Simulation summary

When a palladium interstitial defect in As2Se3 (No. 12) is calculated with DD-RSH-CAM (remark: a lower state may be missing; a further charge may be stable; a charge may not be stable; this method missed its lab check), the highest stable charge q is 2 e.